We ran harmonic transition-state theory on r²SCAN+rVV10//rev-vdW-DF2 on CO2 dissociation to CO + O on Rh(111) with 6.0 preadsorbed CO per nm² (1.01 nm² of surface per periodic cell) (remark: the same calculation in rev-vdW-DF2 missed its lab check on clean surfaces' barriers; the slab's lower magnetic state isn't used) and found that its log10 of the forward rate constant in s⁻¹ at 200 °C is 2.7, its log10 of the forward rate constant in s⁻¹ at 300 °C is 4.2, its log10 of the forward rate constant in s⁻¹ at 400 °C is 5.3, its log10 of the reverse rate coefficient in s⁻¹ per surface site at 300 °C, for unit coverages of the reacting species is 1.9 and its log10 of the reactive sticking probability at 300 °C, assuming no blocking by the layer is -6.4. We ran transition-state theory on ωB97M-V//PBE0-D3(BJ) on the gas-phase reaction P(OEt)3 + NH3 → P(NH2)(OEt)2 + EtOH (remark: not checked against measurements; the barrier from the reactants' complex may be much higher) and found that its log10(k_obs/s⁻¹) under pseudo-first-order conditions, 100 Pa co-reactant, 200 °C is -21.2, its log10(k_obs/s⁻¹) under pseudo-first-order conditions, 100 Pa co-reactant, 300 °C is -17.2 and its log10(k_obs/s⁻¹) under pseudo-first-order conditions, 100 Pa co-reactant, 400 °C is -14.3. When the band of the umbrella of CH3 bonded to N (mixed with the antisymmetric deformation of CH3 bonded to N; 2 modes per cell) at the reacting site before the step NMe2* + H* → HNMe2 (earlier: HNMe2 dissociates at a bond to H) on pristine Ru(0001) slab (cell covering 1.0 square nanometres) is calculated with DFT (PBEsol) (remark: such values missed their lab check in r2SCAN+rVV10), the intensity-weighted mean harmonic frequency is 1383 cm-1. We ran rev-vdW-DF2 on r²SCAN+rVV10 geometries on one H2O molecule in glassy Sc2O3 (most stable location in one simulation box, center-to-nearest-atom distance in undisturbed glass: 1.94 Å, shortest contact: H···O 1.34 Å) (remark: not checked against measurements; a learned potential made the glass; for the intact gas, which may also react with the glass) and found that its incorporation energy E_inc (free-gas reference, negative means bound) is 0.06 eV. When the reaction O-[C4H12NSi]* + Hf(OtBu)4 → O-Hf(OtBu)3* + [C4H12NSi]OtBu (Hf(OtBu)4 = tetrakis(tert-butoxo)hafnium) at a full inhibitor layer of bis(dimethylamino)dimethylsilane (bound by SiMe2(NMe2)2 + H* → SiC4H12N* + C2H7N; 1.7 per nm²), less one molecule per cell, on amorphous HfO2 with 6.7 OH per nm² (1.19 nm² cell) is calculated with rev-vdW-DF2//r²SCAN+rVV10 (remark: not checked against measurements; one patch of a glass that a learned potential made), the E(adsorbed products) − E(separated reactants) is -0.30 eV and the reaction energy to the fully separated products, referenced to the separated reactants is 0.12 eV. When an O atom (bonded to 4 Zn at 1.92 to 2.00 Å) in amorphous Ga-Zn oxide (Ga:Zn = 1:2) (defect-free, quenched sample 2) is calculated with HSE06 on r²SCAN geometries (remark: such values missed their lab check; a learned potential made the glass), the electric quadrupole coupling constant C_Q of the O-17 nucleus is 2.14 MHz. We ran transition-state theory on HSE06-D3(BJ)//r²SCAN+rVV10 on H2O adsorbed on a full inhibitor layer of trimethoxy(propyl)silane (bound by Si(nPr)(OMe)3 + H* → SiC5H13O2* + CH4O; 2.8 per nm²) on amorphous SiO2 with 4.1 OH per nm² (1.45 nm² cell, gas at 10 Pa) (remark: r2SCAN+rVV10 missed its lab check on layers' densities and losses; one patch of a glass that a learned potential made; the slab has a lower form) and found that its common logarithm of the fraction of sites occupied by the intact molecule at equilibrium at 250 °C, disregarding reactions is -8.6. We ran HISS on complex of one oxygen vacancy and 2 hydrogen atoms near the a-Al2O3/a-InGaZn4O7 interface (0.2 angstroms inside the InGaZn4O7 (amorphous) from interface 2) (remark: one site in one model; a metastable level in HSE06; includes a wider rearrangement of the stack; the same calculation in HSE06 missed its lab check) and found that its thermodynamic charge-state transition energy (+1/0) measured from the valence band top of amorphous InGaZn4O7 is 2.55 eV.